PBE predicts that Cu₆SnSb (Pmm2) has a maximum distance from Cu to its first-shell neighbors of 3.085 angstrom.